DFT results

Experimentally, RbMnF3 (Pm-3m) has a Poisson's ratio of 0.284 (perovskite, 300 K, Hill average of measured single-crystal constants, ultrasonic pulse), a longitudinal speed of sound of 5.12 km/s (perovskite structure, polycrystal), a transverse speed of sound of 2.811 km/s (perovskite, 300 K, Hill average of measured single-crystal constants, ultrasonic pulse) and a Debye temperature of 376.6 K (perovskite (cubic), 295 K, from elastic constants, from room-temperature elastic constants, Hill average). PBEsol predicts that cubic perovskite RbMnF3 (remark: not the ground state) has a VRH Poisson's ratio of 0.300, a longitudinal wave speed cL in a polycrystal of 5.613 km s⁻¹, a transverse acoustic velocity vT in polycrystalline form of 3.001 km s⁻¹ and a θD^el of 405.8 K.
Measurements on Cs (Im-3m) find a Poisson's ratio of 0.295 (bcc, 298 K). PBEsol gives Cs (space group Im-3m) a VRH Poisson's ratio of 0.345.